DFT results

Calculations on a vacancy of Ga in zinc-blende GaAs (F-43m) (charge -1, spin 1, about C3v symmetry, nucleus: As with 4 Ga at 2.45 to 2.48 Å, 4.13 Å from the atom with the most spin, mean of 6 alike) with HSE06 (remark: probably depends on the cell's size; the isotropic part lacks core polarization; in a test radical the isotropic part was over 25% off the all-electron value) yield a Fermi contact hyperfine constant of ⁷⁵As of 8.36 MHz and an axial hyperfine interaction parameter b for ⁷⁵As (where A∥ = a + 2b) of 8.62 MHz.
With HSE06, we obtain for an As(Si)-F(i) pair in alpha-quartz SiO2 (P3221, #154) (charge +1, spin 1/2, about C1 symmetry, nucleus: As with 4 O at 1.68 to 1.69 Å, part of the defect, 2.35 Å from the atom with the most spin) (remark: the isotropic part lacks core polarization; in a test radical the isotropic part was over 25% off the all-electron value) a Fermi contact hyperfine constant of ⁷⁵As of -11.5 MHz and an axial hyperfine interaction parameter b for ⁷⁵As (where A∥ = a + 2b) of -0.97 MHz.
Calculations on an As(Si)-V(Si) pair in diamond cubic Si (Fd-3m, #227) (charge 0, spin 1/2, about Cs symmetry, nucleus: As with 3 Si at 2.40 to 2.41 Å, part of the defect, 3.75 Å from the atom with the most spin) with r2SCAN on HSE06 geometries (remark: the isotropic part lacks core polarization; in a test radical the isotropic part was over 25% off the all-electron value) yield a Fermi contact hyperfine constant of ⁷⁵As of 63.1 MHz and an axial hyperfine interaction parameter b for ⁷⁵As (where A∥ = a + 2b) of 1.18 MHz.